DFT results

Compound  Space group  Functional  Result  measured
RaMn₂As₂ (radium manganese arsenide)  I4/mmm  r²SCAN+rVV10  electron mass (in the ab plane) 0.35 m_e; electron mass (along c) 0.82 m_e  -
RbCu₂SnCl₈ (rubidium copper tin chloride)  P-1  r²SCAN+rVV10  electron mass (along b) 5.4 m_e; electron mass (at 4° from the normal to the bc plane) 33 m_e  -
KErTe₂ (potassium erbium telluride)  R-3m  r²SCAN+rVV10  electron mass (in the ab plane) 0.40 m_e; electron mass (along c) 0.74 m_e  -
Al₂VS₄ (aluminum vanadium sulfide)  C2/m  DFT (r2SCAN)  electron mass (at 6° from c) 0.62 m_e; electron mass (along b) 1.0 m_e; electron mass (at 6° from the normal to the bc plane) 1.5 m_e  -
BiScCr₂O₆ (bismuth scandium chromium oxide)  R3  r²SCAN+U  electron mass (in the ab plane) 2.1 m_e; electron mass (along c) 1.9 m_e  -
norrishite (K₀.₅Li₀.₅MnSi₂O₆)  -  r²SCAN+U  electron mass (along b) 8.7 m_e  -
AgFeBr4  P-42c  r²SCAN+U+rVV10  electron mass (in the ab plane) 12 m_e  -
Ag2Te  P-3m1  r²SCAN+rVV10  electron mass (in the ab plane) 0.039 m_e; electron mass (along c) 0.24 m_e  Ag2Te (β, Fm-3m): electron mass = 0.11 m_e
Ca2H3B5O11  C2  DFT (r2SCAN)  electron mass (at 23° from the normal to the ab plane) 0.57 m_e; electron mass (along b) 0.60 m_e; electron mass (at 4° from [10−1]) 0.69 m_e  -
C₇H₂Br₂FN  P2₁/c  r²SCAN+rVV10  electron mass (along a) 1.6 m_e; electron mass (along b) 26 m_e; electron mass (along c) 33 m_e  -
PbTiO₄ (lead titanium oxide)  I4₁md  DFT (r2SCAN)  electron mass (in the ab plane) 0.65 m_e; electron mass (along c) 0.32 m_e  -
KYSiS₄  P2₁  DFT (r2SCAN)  electron mass (along b) 0.93 m_e; electron mass (at 4° from a) 1.3 m_e; electron mass (at 4° from the normal to the ab plane) 7.8 m_e  -
KCoNp₂S₄ (potassium cobalt neptunium sulfide)  Cmcm  DFT (r2SCAN)  electron mass (along a) 0.53 m_e; electron mass (along b) 1.0 m_e; electron mass (along c) 9.0 m_e  -
AgCrP₂S₆  P2/c  r²SCAN+rVV10  electron mass (at 12° from c) 2.6 m_e; electron mass (at 12° from the normal to the bc plane) 6.5 m_e; electron mass (along b) 48 m_e  -
PtSe₂ (platinum selenide)  Pbca  r²SCAN+rVV10  electron mass (along b) 0.40 m_e; electron mass (along a) 0.55 m_e; electron mass (along c) 0.83 m_e  -
Ra₂La₂Fe₄O₁₁ (radium lanthanum iron oxide)  Cmmm  r²SCAN+U  electron mass (along b) 1.7 m_e; electron mass (along a) 2.4 m_e; electron mass (along c) 2.4 m_e  -
C₉H₅NO₃  Pbcn  r²SCAN+rVV10  electron mass (along b) 2.3 m_e; electron mass (along c) 3.6 m_e; electron mass (along a) 7.5 m_e  -
BiTa₂O₆F  Imma  DFT (r2SCAN)  electron mass (along c) 0.56 m_e; electron mass (along b) 0.76 m_e; electron mass (along a) 0.80 m_e  -
YBiO3  R-3  DFT (r2SCAN)  electron mass (in the ab plane) 1.4 m_e; electron mass (along c) 0.37 m_e  -
Tl₃B₃Se₁₀  P-1  DFT (r2SCAN)  electron mass (at 14° from [1−11]) 0.59 m_e; electron mass (at 10° from a) 1.2 m_e; electron mass (at 25° from [011]) 2.3 m_e  -
DyIBr₂  C2/m  r²SCAN+rVV10  electron mass (at 2° from [101]) 0.63 m_e; electron mass (along b) 0.65 m_e; electron mass (at 4° from [10−1]) 2.2 m_e  -
Rb₆O₂Se  P31m  r²SCAN+rVV10  electron mass (in the ab plane) 0.37 m_e; electron mass (along c) 0.35 m_e  -
C8H9NO2  P21/c  r²SCAN+rVV10  electron mass (along b) 5.4 m_e; electron mass (along a) 6.9 m_e  -
Ba2V4Te3O18  C2/c  DFT (r2SCAN)  electron mass (at 17° from a) 7.1 m_e; electron mass (at 17° from the normal to the ab plane) 14 m_e; electron mass (along b) 47 m_e  -